Calculated properties

Calculations on Cl substituting for Si at the coincidence interface of Si-terminated CoSi2(111) with N-terminated wurtzite AlN(000-1) (one solute atom per 1.10 nm², matched at 9:13 surface cells, rotated by 13.9°, AlN strained by 0.7% and 0.7%) with RPBE (remark: the same calculation in r2SCAN missed its lab check; an idealized interface, with no sites tried inside the AlN; the conductor would break within itself first) yield a change in Griffith work of interfacial separation per solute atom (Rice-Wang, negative if embrittling), solute on the CoSi2 fracture surface of -1.58 eV.